{"compound": "substitutional chlorine impurity (Cl_O) in low-density (5.53 g cm⁻³) amorphous InGaZnO4", "system": "O site, d(Ga–O) = 1.81, 1.90 Å and d(In–O) = 2.14 Å in the defect-free cell", "method": "HSE06", "remark": "a learned potential made the glass; not checked against measurements; one site in one model; the ion has left its site, so it's more like an interstitial near a neutral vacancy", "(+1/-1) defect level below the bottom of the conduction band [eV]": -0.44}